Formula  System  Method  Remark  Result
polar o-Hf$_{0.5}$Zr$_{0.5}$O$_{2}$ co-doped on the cation sublattice with Zn (3.12%) and W (3.12%)  stress-free cell, one SQS of composition Hf$_{15}$Zr$_{15}$ZnWO$_{64}$, uniform +P to -P reversal, polar ↔ spacer layers  r²SCAN  not checked against measurements; another path to the same state is lower  energy barrier for polarization reversal 49.6 meV per formula unit
bare β-Ga$_{2}$O$_{3}$ (010) surface  C atom (bonded to 3 H and Si; one of 3 alike) of intact adsorbed SiMe3(NMe2), areal coverage of 0.73 per square nanometer  r2SCAN on r2SCAN+rVV10 geometries  the surface is metastable, as it has a lower form  Bader atomic charge q(C) in the electronic ground state -0.80 e; QTAIM charge of C in the presence of the core hole, including the hole's charge -1.44 e; Bader electrons gained by the adsorbate upon core-hole creation (overestimates the charge transfer) 0.10; peak-to-peak variation of the initial-state carbon 1s shift among like atoms 0.39 eV
fluorinated wurtzite ZnO(0001), with 5.6 bridging F per nm²  recoil ejection of O from the surface, 1.08 nm² slab at 0 K, O launched at 8.959 eV along the outward normal from 1.69 Å below the top atom, 4 bonds to substrate Zn, single run  r2SCAN molecular dynamics  -  maximum restoring force on the O atom 4.48 eV/Å; outward normal displacement of O at peak force 1.95 angstrom; trajectory angle to the surface normal upon detachment of the oxygen 38 degrees; tangential kinetic energy of the oxygen atom as it breaks free of the surface 0.31 eV; substrate kinetic energy as the oxygen atom escapes from the surface 0.82 eV; maximum atomic displacement in the slab as the O atom clears the surface 0.55 angstrom
non-crystalline In-Ga oxide of metal composition In:Ga = 2:1  O atom (neighbours Ga at 1.90 Å (which has 3 O), In at 2.19 Å (6 O), In at 2.30 Å (6 O), In at 2.34 Å (5 O); 2.59 Å from the defect) at an O vacancy holding one H (charge +1; as H on metal; the missing O was bonded to 2 In and 1 Ga; nearest metals Ga at 1.9 Å, In at 2.1 Å, In at 2.2 Å, In at 3.4 Å and In at 3.6 Å)  r²SCAN  such values missed their lab check; a learned potential made the glass  oxygen-17 quadrupolar coupling C_Q -2.18 MHz; quadrupolar asymmetry parameter η$_{Q}$ 0.53
first transition state of Ga-Sb bond breaking in the wet etching of GaSb by aqueous OH⁻ (cluster model GaCl$_{2}$(H$_{2}$O)-SbH$_{2}$)  3 further explicit waters, etchant at 1 mol/L, hydrolysis; at this point: Ga-O forms and Ga-Sb breaks  B3LYP-D4/C-PCM  -  Ga–Sb_LG distance (LG: leaving group) 3.478 angstrom; magnitude of the imaginary wavenumber 113 cm^-1; forming Ga–O bond distance 1.968 angstrom; ∠(incoming group···central atom–leaving group) 74 degrees
amorphous In-Ga-Zn oxide (In:Ga:Zn = 2:1:1)  In atom (bonded to 5 O; 3.76 Å from the defect) at an O vacancy with one H 2.1 Å away (charge -1; as H on metal; the missing O was bonded to 2 Ga and 1 Zn; the metals nearest to the vacant site are Ga at 1.6 Å, Zn at 1.9 Å, Ga at 1.9 Å, Ga at 2.7 Å and Zn at 3.4 Å)  HSE06 on r2SCAN geometries  such values missed their lab check, which had only other elements; a learned potential made the glass; it may ionize in a larger cell; metals trap two of the electrons, and in HSE06 such forms are almost never as stable as charge +1  nuclear quadrupole interaction constant C_Q(¹¹⁵In) 369 MHz
the gas-phase ligand exchange Pt(acac)2 + SiCl4 → Pt(acac)Cl + SiCl3OC(CH3)(CHC(CH3)(O))  acac: acetylacetonate  transition-state theory with Eckart tunneling on ωB97M-V//ωB97X-D3(BJ)  not checked against measurements  high-pressure-limit log₁₀(reaction efficiency per collision) at 100 °C -21.7; high-pressure-limit log₁₀(reaction efficiency per collision) at 200 °C -18.4; high-pressure-limit log₁₀(reaction efficiency per collision) at 300 °C -16.2; high-pressure-limit log₁₀(reaction efficiency per collision) at 400 °C -14.6
non-crystalline In-Ga oxide of metal composition In:Ga = 1:1  O atom (bonded to 1 In and 2 Ga; 3.74 Å from the defect) at an O vacancy holding one H (charge +1; as H on metal; the missing O was bonded to 1 In and 2 Ga; nearest metals Ga at 1.9 Å, In at 2.3 Å, Ga at 2.8 Å, In at 3.5 Å and In at 3.6 Å)  r²SCAN  not checked against measurements; a learned potential made the glass; without the cell's charged background, about 0.2 eV higher per unit of positive charge; with the core hole its sign may differ  O 1s binding energy shift in the initial-state approximation, relative to the O mean in the pristine film -0.01 eV; O 1s binding energy shift without final-state effects, relative to the same atom in the absence of the defect -0.06 eV
*CHCHCH decomposition to *C$_{2}$H$_{2}$ + *CH over the Ni/Si-terminated (010) facet of NiSi (lattice constants b < a < c)  -  optB88-vdW//rev-vdW-DF2  not checked against measurements  Δ$_{r}$E for separately adsorbed species -0.13 eV
bare InP (001) slab with a mixed-dimer 2×4 reconstruction  reaction CCl4(g) → CCl3* + Cl* (dissociative adsorption; CCl3 goes to the P atom and Cl to the In atom) at the two atoms of one dimer (bare In and bare P), 2.77 nm² slab cell  r2SCAN+rVV10  -  interatomic distance of the newly created C-P bond in the reaction product 1.87 angstrom; interatomic distance of the newly created Cl-In bond in the reaction product 2.38 angstrom
GaN (gallium(III) nitride)  Li substitutional on Ga adjacent to a B substitutional on Ga, M$_{tot}$ = 1 μ_B at q = +1, M$_{tot}$ = 0 μ_B at q = 0, metastable state at q = +1  HSE06  the same atoms are lower as another defect; such values missed their lab check  accepting-mode phonon energy ħΩ for charge state +1, along the +1/0 configuration coordinate 35 meV; lattice relaxation energy in charge state 0, starting from the relaxed structure of charge state +1 0.77 eV; S (q = 0, from the q = +1 geometry) 16; accepting-mode phonon energy ħΩ for charge state 0, along the +1/0 configuration coordinate 44 meV; emission linewidth at 0 K for electron capture by the +1 charge state 0.47 eV
wurtzite ZnO with Be on 8.33% of the cation sites  (0001) film at +3% biaxial strain, one quasi-random Zn44Be4O48 cell, uniform polarization reversal through the layered hexagonal structure  r2SCAN+rVV10  this method missed its lab check; real films switch at far lower fields  intrinsic coercive field for forward switching, from the steepest slope of the energy path 17.9 MV/cm; intrinsic coercive field from max. dE/dP along the path, backward switching 17.8 MV/cm
*SiCl$_{3}$I → *SiCl$_{3}$ + *I on Mo$_{5}$Si$_{3}$(110) (Si-terminated)  -  r2SCAN+rVV10//rev-vdW-DF2  not checked against measurements  Δ$_{r}$E for separately adsorbed species -1.88 eV
non-crystalline Ga-Zn oxide of metal composition Ga:Zn = 1:2  O atom (bonded to 1 Ga and 3 Zn; to 2 Ga and 2 Zn without the defect; 2.85 Å from the defect) at an O vacancy (charge +2; the missing O was bonded to 3 Zn; nearest metals Zn at 2.1 Å, Zn at 2.7 Å, Zn at 2.7 Å, Ga at 3.2 Å and Zn at 3.3 Å)  r²SCAN  such values missed their lab check; a learned potential made the glass; includes a lasting rearrangement of the glass  oxygen-17 quadrupolar coupling C_Q 2.17 MHz; quadrupolar asymmetry parameter η$_{Q}$ 0.86
(Zn, Si) co-doped layered hexagonal GaN with 8.33% Zn and 8.33% Si on the cation sites, layers held flat  on a wurtzite-phase (0001) template at +2% epitaxial strain, single quasirandom Ga$_{40}$Zn$_{4}$Si$_{4}$N$_{48}$ supercell  r2SCAN+rVV10  -  mean atomic charge of Ga from Bader analysis 1.70 e; mean atomic charge of Zn from Bader analysis 1.13 e; mean atomic charge of Si from Bader analysis 3.13 e; mean atomic charge of N from Bader analysis -1.77 e
reaction Rh(EtCp)(chd)* → Rh(EtCp)* + chd* on Rh(111) precovered with 7.6 O per nm²  1.57 nm² cell, chd: 1,3-cyclohexadiene  RPBE//rev-vdW-DF2  the layer has a lower arrangement that the search missed; counts from the reactant's rearranged layer; the top may be too high, as its layer is in a higher form than the reactant's; the search may have missed a lower arrangement of the layer; any barrier to entering the layer is left out; DFT didn't follow the whole path  E$_{TS}$ relative to the gas-phase reactant 1.60 eV